inward diffusion of O at the Si-terminated C54-TiSi2(111) surface, axes a < b < c, 1.5 O atoms/nm², from its most stable site up to 2.15 Å deep to that 2.15 to 4.3 Å deep
functional: BEEF-vdW on rescaled rev-vdW-DF2 geometries
remark: not checked against measurements; the clean surface is partly reconstructed
overall barrier (without zero-point energy): 0.60 eV

gas-phase reaction NbF4(NEtMe) → NbF4 + NEtMe
functional: CCSD(T)//PBE0-D3(BJ)
remark: not checked against measurements
bond dissociation enthalpy at 298 K: 311.1 kJ/mol

gaseous MgEtCl, name: chloro(ethyl)magnesium
functional: ωB97M-V//ωB97X-D3(BJ)
C 2p share of the orbital emptied by vertical ionization: 68 %
H 1s share of the orbital emptied by vertical ionization: 11 %
Mg 3s share of the orbital emptied by vertical ionization: 9 %
Cl 3p share of the orbital emptied by vertical ionization: 6 %
root-mean-square radius of the orbital emptied by vertical ionization: 1.7 Å

*Ta(CH3)Cl2 → *Ta(CH3)Cl + *Cl on TaSi2(10-12) (Si-terminated)
functional: RPBE//rev-vdW-DF2
remark: the surface itself rearranges
activation barrier from the adsorbed reactant: 0.41 eV

cleavage of the Si–O bond by aqueous H2PO4⁻ in the SiF3-OSiH3 cluster model of SiO2, 3 extra explicit H2O, [etchant] = 1 M, associative pathway
functional: LC-ωPBE-D3(BJ)/SMD//B3LYP-D4
remark: this method missed its lab check; the change with temperature is unreliable
log10 of the Eyring rate per bond in s⁻¹ (80 °C, 1 mol/L of etchant): 7.8
log10 of the Eyring rate per bond in s⁻¹ (160 °C, 1 mol/L of etchant): 7.1

amorphous HfO2 with 6.7 OH/nm², reaction [C4H10O3Si]H* + HfCp(NMe2)3 → [C4H10O3Si]Hf(C5H5)(NMe2)2* + HNMe2 (HfCp(NMe2)3 = (cyclopentadienyl)tris(dimethylamido)hafnium) at a full inhibitor layer of butyltrihydroxysilane (bound by Si(nBu)(OH)3 + OH* → SiC4H11O3* + H2O; 4.2 per nm²), surface cell area 1.19 nm²
functional: HSE06-D3(BJ)//r2SCAN+rVV10
remark: not checked against measurements; one patch of a glass that a learned potential made; the reference layer relaxed to a lower form; the separated products may be too high
reaction energy (from the separated reactants to the separated products): -0.70 eV

aluminum nitride, silicon substitutional on aluminum, charge 0, spin 1/2, about Cs symmetry, nucleus: N with 1 Si at 1.80 Å and 3 Al at 1.90 to 1.94 Å, 1.8 Å from the atom with the most spin, mean of 2 alike
functional: hybrid DFT (HSE06)
remark: this charge is never the stable one
principal ¹⁴N hyperfine value (smallest in size): 45.4 MHz
principal ¹⁴N hyperfine value (middle in size): 45.6 MHz
principal ¹⁴N hyperfine value (largest in size): 52.4 MHz
core-polarization part of the isotropic ¹⁴N hyperfine coupling: -1.31 MHz

rhodium metal (space group Fm-3m), In_Rh at the (111) intrinsic stacking fault
functional: PBEsol on r2SCAN geometries
remark: not checked against measurements
segregation energy (on the site nearest the fault plane, negative if bound): -0.125 eV

SiH4 adsorbed on bare rutile-phase TiO2(110), coverage 0.87 per nm², reacted: split into SiH3 (on O) and H (on O), 1 Si-H bond opened
functional: rev-vdW-DF2//r2SCAN+rVV10
remark: not checked against measurements; electrons probably enter the slab's conduction band, so it's sensitive to the cell and method; depends on the slab's thickness; other products may be lower
reactive adsorption energy from the gas (negative if exothermic): -1.39 eV

the aqueous cleavage of the Si-N bond of Si(NH2)3-NHSiH3 (a cluster model of silicon nitride) by water (helped by ethylenediamine), 3 further explicit waters, etchant at 1 mol/L, an alternative to the lowest path found, associative path
functional: ωB97M-V/SMD//B3LYP-D4
remark: this method missed its lab check; ωB97M-V's Si-N barriers are far below those from measured etch rates
Gibbs energy barrier at 25 °C (largest rise from the reactants or any minimum reached first): 69.5 kJ/mol

LaRhIn (space group P-62m), r2SCAN structure
functional: HSE06 + Boltzmann transport with a constant mean free path
remark: not checked against measurements
transverse orbital magnetoresistance Δρ/ρ (averaged over three axes, with field times mean free path at 100 T nm): 2.8 %
transverse orbital magnetoresistance Δρ/ρ (averaged over three axes, with field times mean free path at 1000 T nm): 65 %
longitudinal orbital magnetoresistance Δρ/ρ (averaged over three axes, with field times mean free path at 100 T nm): 1.5 %
longitudinal orbital magnetoresistance Δρ/ρ (averaged over three axes, with field times mean free path at 1000 T nm): 29 %

amorphous phase of HfSiO4, one Ar atom, passing through a ring of 3 Hf, 4 Si and 7 O at one periodic cell's bottleneck, centred 1.96 Å from the nearest atom of the undisturbed structure, closest contact 2.47 Å between Ar of the gas and O of the glass
functional: PBE0-D3(BJ) on r2SCAN+rVV10 geometries
remark: not checked against measurements; a learned potential made the glass; bonds of the glass change
barrier to permeation (highest point of the easiest path through the glass, relative to the free gas): 2.11 eV
barrier to diffusion (highest point of the easiest path through the glass, relative to the lowest site): 2.02 eV

gold (space group Fm-3m), Ta_Au at the (111) intrinsic stacking fault
functional: PBEsol on r2SCAN geometries
remark: not checked against measurements
segregation energy (on the site nearest the fault plane, negative if bound): 0.068 eV
segregation energy (on the lowest site near the fault, negative if bound): 0.002 eV

undercoordinated As with one dangling bond, two bonds to Ga and one to Al near the interface of Al2O3-capped, As-terminated GaAs(001), 1.0 Å into the GaAs from interface 2, the lower As-terminated (001) face of GaAs against Al2O3, total charge 0, reaction: As• + H2O → As-OH + H
functional: hybrid DFT (HSE06)
remark: one path at one site in one model; the released atom ends up bonded, not free; an end point may not be fully relaxed; the end is hardly a minimum; the path dips below its start; the reactants have a lower arrangement; the products have a lower arrangement; not checked against measurements
reaction energy (final less initial state): 1.10 eV

gaseous Ti(O)H2⁺, doublet, rearranged, cation of: dihydridooxotitanium
functional: ωB97X-D3(BJ)
zero-point energy: 0.483 eV

N on O's site in a stack of monoclinic HfO2(001) between TaN(001) electrodes, 2.1 Å from the electrode's outer plane at interface 1, at a site bonded to 2 Hf + 1 Ta, 7.5×10¹³ per cm²
functional: DFT (PBEsol)
remark: one site in one model
number of Bader electrons that the electrode gains from the defect: 0.36
Bader charge of the N atom: -1.67 e